* PbMoO2 (space group C2/m, No. 12): rVV10 mean distance from the Pb site to its 2 nearest neighbours 2.537 Å